Calculations on Zr<sub>4</sub>RhCu (No. 123) with r2SCAN yield a modulus of elasticity in shear of 49 GPa and an E-modulus of 131 GPa. With r2SCAN, we obtain for La<sub>2</sub>Ir<sub>2</sub>Ga (No. 15) a modulus of elasticity in shear of 26 GPa and an E-modulus of 71 GPa.